Formula, Space group, Case, Functional, Remark, Result
wurtzite GaN, P63mc, "Ca on Ga's site next to Sc on Ga's site, charge 0, spin 1/2, about C1 symmetry, nucleus: Ga with 4 N at 1.92 to 1.99 Å, 1.99 Å from the atom with the most spin", HSE06, -, quadrupole coupling eQVzz/h of ⁶⁹Ga 26.6 MHz; field-gradient asymmetry η 0.33; net spin on the atom (in its Voronoi cell) -0.005 electrons; net s spin on the atom (in its PAW sphere) -0.005 electrons; net p spin on the atom (in its PAW sphere) -0.011 electrons; net d spin on the atom (in its PAW sphere) 0.009 electrons
beta-gallium oxide, "C2/m, No. 12", "Te at the O position (Te_O), charge +1, spin 1/2, on the O site with 3 Ga at a mean 1.91 Å, about Cs symmetry, nucleus: Ga with 3 O at 1.82 to 1.83 Å and 1 Te at 2.51 Å, 2.51 Å from the atom with the most spin", DD-PBE0 on HSE06 geometries, this charge is never the stable one, quadrupole coupling eQVzz/h of ⁶⁹Ga 49.4 MHz; net spin on the atom (in its Voronoi cell) 0.003 electrons